Computed values

Fe3Ni (space group Fm-3m)
functional: r2SCAN
small-sphere absorption in water over the 400–700 nm range: 16 μm²/μm³
small-sphere absorption in water over the 700–1350 nm range: 4.2 μm²/μm³